At the r²SCAN+SOC level, a neutral Mg-on-Pt antisite in MgPt2Ga (space group P4/mmm) (32-atom cell) shows a density of states within about 0.4 eV of the Fermi level of 0.276 states/eV per atom. According to vdW-DF2, a boron substitutional on carbon (site 1 of 3) in Y4C5 (space group Pbam, no. 55) (site fraction 1/20) (remark: doubtful: the cells may differ in a second way, such as a distortion that only some of them made, so their differences needn't come from the stated change) has a density of states within about 0.4 eV of the Fermi level of 0.370 states/eV per atom. At the HSE level, NbNi2Zn3 (space group P4/mmm, no. 123) shows a density of states within about 0.4 eV of the Fermi level of 0.352 states/eV per atom. At the GGA-PBEsol level, P substituting for As (site 2 of 4) in Mn4As6S3 (space group R3m) (1 in 12) (remark: doubtful: the average over energy may be far from the value at the Fermi level itself, and can even change the other way) shows a density of states within about 0.4 eV of the Fermi level of 0.273 states/eV per atom. According to LDA, a chlorine substitutional on tellurium in Sn3AsTe2 (space group P-1, no. 2) (site fraction 1/12) has a density of states within about 0.4 eV of the Fermi level of 0.390 states/eV per atom. According to GGA-PBEsol, Ir substituting for Si in CrB-type ScSi (space group Cmcm) (1 in 14) has a density of states within about 0.4 eV of the Fermi level of 0.587 states/eV per atom. At the HSE level, a gallium substitutional on aluminum in Co2AlGe (space group Fm-3m, no. 225) (site fraction 1/8) shows a density of states within about 0.4 eV of the Fermi level of 0.228 states/eV per atom, a spin polarisation near the Fermi level of 4.49 %, a net spin moment of the cell of 13.22 μB and a largest spin moment on one atom of 1.027 μB. According to r²SCAN, a tantalum substitutional on hafnium (site 1 of 3) in Hf3Ti2Se9Te (space group P3m1, no. 156) (site fraction 1/9) has a density of states within about 0.4 eV of the Fermi level of 0.272 states/eV per atom. According to rMS-RPBEl, MgLa2N2 (space group I4/mmm, no. 139) has a density of states within about 0.4 eV of the Fermi level of 0.353 states/eV per atom. According to BEEF-vdW, TaAu4 (space group I4/m, no. 87) has a density of states within about 0.4 eV of the Fermi level of 0.711 states/eV per atom. At the LDA level, a bismuth substitutional on copper in CuCr2Te4 (space group I4_1/amd, no. 141) (site fraction 1/4) shows a density of states within about 0.4 eV of the Fermi level of 0.369 states/eV per atom, a spin polarisation near the Fermi level of 50.19 %, a net spin moment of the cell of 22.45 μB and a largest spin moment on one atom of 3.244 μB. At the HISS+SOC level, Si substituting for Ge in Y3NiAl3Ge2 (space group P31m) (1 in 6) shows a density of states within about 0.4 eV of the Fermi level of 0.356 states/eV per atom. At the GGA-PBEsol level, Nb5Tl (space group Cmmm, no. 65) shows a density of states within about 0.4 eV of the Fermi level of 0.822 states/eV per atom and a highest zone-centre vibration of the computed cell of 230.1 cm⁻¹. According to HISS, an iron substitutional on silicon (next to 8 Mo and 2 Si) in Mo5Si3 (space group C2/c, no. 15) (site fraction 1/12) has a density of states within about 0.4 eV of the Fermi level of 0.437 states/eV per atom. At the r²SCAN level, Hf substituting for Ti (13-fold site) in Ti4MnCu (space group P4/mmm) (1 in 16) shows a density of states within about 0.4 eV of the Fermi level of 1.252 states/eV per atom. According to r²SCAN, a neutral platinum vacancy (5-fold site) in Ba2Pt3AgSn4 (space group P-4m2, no. 115) (30 atoms per supercell) has a density of states within about 0.4 eV of the Fermi level of 0.497 states/eV per atom.